DFT results

We ran r²SCAN on HSE06 geometries on Y at the Al position complexed with Y at the Al position (YAl–YAl) in aluminium nitride (charge -1, spin 1/2, about Cs symmetry, nucleus: N with 3 Al at 1.82 to 1.86 Å and 1 Y at 2.17 Å, 2.17 Å from the atom with the most spin, mean of 2 alike) (remark: in a test radical the isotropic part was over 25% off the all-electron value) and found that its a_iso(¹⁴N) is 14.6 MHz and its ¹⁴N anisotropic hyperfine constant b (A∥ = a + 2b) is 1.04 MHz.